DFT results

At the TASK level, nitrogen vacancy near the interface of (0001)-oriented GaN with Al₂SiO₅ (at a depth of 1.5 Å in GaN, measured from interface 1 between its Ga face (0001) and Al₂SiO₅) (remark: one site in one model; a metastable level in HSE06; the same calculation in HSE06 missed its lab check) shows a 0/-1 trap level above the GaN valence band edge of 2.28 eV. According to r2SCAN+rVV10, a Cl atom (in ClO2W; bonded to W) of reacted WO2Cl2 (split into ClO2W (on Cu) and Cl (on Cu)) on pristine copper (111) substrate (adsorbed at an areal density of 1.14/nm²) (remark: other products may be lower) has a Cl-W bond distance of 2.25 Å and a height above the topmost non-hydrogen atom of the adsorbate-free surface of 3.7 Å. At the HSE06 level, C on Si's site near the interface of nitrided SiO2 on 4H-SiC(11-20) (0.9 Å into the 4H-SiC from interface 1, at a site bonded to 1 C + 2 N + 1 O) (remark: one site in one model; one charge is only metastable; this method missed its lab check) shows an ε(0/-1) − E_VBM, a-SiO₂ of 5.95 eV, a trap depth below the conduction band of amorphous SiO₂, 0/-1 transition of 1.52 eV, a defect level (-1/-2) above EV of 4H-SiC of 3.84 eV, a thermodynamic charge-transition level ε(-1/-2) below the conduction-band minimum of 4H-SiC of -0.71 eV, an ε(-1/-2) − E_VBM, a-SiO₂ of 6.38 eV and a trap depth below the conduction band of amorphous SiO₂, -1/-2 transition of 1.10 eV. At the RPBE on r2SCAN geometries level, a Sb-for-C substitution in tungsten carbide W₂C (P-31m, trigonal) (lowest-energy inequivalent site) (remark: not checked against measurements) shows a solution energy of Sb relative to bulk Sb and diamond of 7.40 eV.